## MnSi2 (P4/mmm)
DFT (r2SCAN) results
maximum local moment m<sub>max</sub>: 0.78 μB
J<sub>s</sub>: 0.00 T
abs((N_↑ − N_↓)/(N_↑ + N_↓)) at E<sub>F</sub>: 0.00 %
E(lowest non-FM order) − E(FM): -13 meV per magnetic atom

## Zn2Ni11O13 (Immm)
r²SCAN+U results
maximum local moment m<sub>max</sub>: 1.67 μB
J<sub>s</sub>: 0.00 T
E(lowest non-FM order) − E(FM): -95 meV per magnetic atom

## ScTbTe (P4/nmm, no. 129)
r²SCAN+rVV10 results
remark: 4f moments left out; the magnetic order is undecided
maximum local moment m<sub>max</sub>: 0.47 μB
J<sub>s</sub>: 0.00 T
abs((N_↑ − N_↓)/(N_↑ + N_↓)) at E<sub>F</sub>: 0.00 %
E(lowest non-FM order) − E(FM): -2 meV per magnetic atom

## CoIn<sub>4</sub> (P4/mmm, no. 123)
r²SCAN+rVV10 results
maximum local moment m<sub>max</sub>: 0.84 μB
J<sub>s</sub>: 0.00 T
abs((N_↑ − N_↓)/(N_↑ + N_↓)) at E<sub>F</sub>: 0.00 %
E(lowest non-FM order) − E(FM): -19 meV per magnetic atom

## BaF<sub>6</sub>Ni<sub>2</sub> (P-31m, no. 162)
r²SCAN+U results
remark: the magnetic order is undecided
maximum local moment m<sub>max</sub>: 1.75 μB
J<sub>s</sub>: 0.34 T
E(lowest non-FM order) − E(FM): 0.0 meV per magnetic atom

## CaCr4C4 (I4/m)
DFT (r2SCAN) results
maximum local moment m<sub>max</sub>: 0.73 μB
J<sub>s</sub>: 0.36 T
abs((N_↑ − N_↓)/(N_↑ + N_↓)) at E<sub>F</sub>: 12 %
E(lowest non-FM order) − E(FM): 8 meV per magnetic atom

## Ta2MnFe3 (P63/mmc)
DFT (r2SCAN) results
maximum local moment m<sub>max</sub>: 2.60 μB
J<sub>s</sub>: 0.30 T
abs((N_↑ − N_↓)/(N_↑ + N_↓)) at E<sub>F</sub>: 1 %
E(lowest non-FM order) − E(FM): -25 meV per magnetic atom

## Gd<sub>4</sub>NaS<sub>5</sub> (Immm, no. 71)
DFT (r2SCAN) results
maximum local moment m<sub>max</sub>: 7.04 μB
J<sub>s</sub>: 0.00 T
abs((N_↑ − N_↓)/(N_↑ + N_↓)) at E<sub>F</sub>: 0.00 %
E(lowest non-FM order) − E(FM): -36 meV per magnetic atom

## IrMnY (Imma, no. 74)
DFT (r2SCAN) results
maximum local moment m<sub>max</sub>: 3.53 μB
J<sub>s</sub>: 0.00 T
abs((N_↑ − N_↓)/(N_↑ + N_↓)) at E<sub>F</sub>: 0.00 %
E(lowest non-FM order) − E(FM): -131 meV per magnetic atom

## CrVO4-type TiPO4 (Cmcm)
DFT (r2SCAN) results
maximum local moment m<sub>max</sub>: 0.66 μB
J<sub>s</sub>: 0.00 T
E(lowest non-FM order) − E(FM): -38 meV per magnetic atom

## Cs2PaF6 (Cmcm)
DFT (r2SCAN) results
maximum local moment m<sub>max</sub>: 0.80 μB
J<sub>s</sub>: 0.00 T
E(lowest non-FM order) − E(FM): -2 meV per magnetic atom

## OScTi (P-3m1, no. 164)
DFT (r2SCAN) results
maximum local moment m<sub>max</sub>: 0.28 μB
J<sub>s</sub>: 0.00 T
abs((N_↑ − N_↓)/(N_↑ + N_↓)) at E<sub>F</sub>: 0.00 %
E(lowest non-FM order) − E(FM): -7 meV per magnetic atom